formula & symmetry & theory & lowest optical phonon at the zone centre (negative if imaginary) [cm⁻¹] \\
\hline
ZrHfNiSi₃ (zirconium hafnium nickel silicide) & Amm2 & HSE06 hybrid DFT & 108.0 \\